[DFT (LDA)] MgNiBi [F-43m, #216], keeping the MgNiSb lattice: magnetic moment = 0.00 μB per atom